crystal	space group	theory	remark	harmonic average of the effective mass of holes over crystal directions [m0]
BaPbHf₂O₆	P4/mmm	WC	doubtful	1.698